Simulation summary

| compound | space group | functional | result |
|---|---|---|---|
| Ca4BiAsN | I4mm, no. 107 | r2SCAN+rVV10 | distance between the nearest calcium and nitrogen atoms 2.35 Å; distance between the nearest calcium and arsenic atoms 3.10 Å; distance between the nearest calcium and bismuth atoms 3.14 Å |
| Fe6CoIr | P4/mmm | r2SCAN | optical dielectric constant (real part, 633 nm) -3.7; ε2 at 633 nm 23 |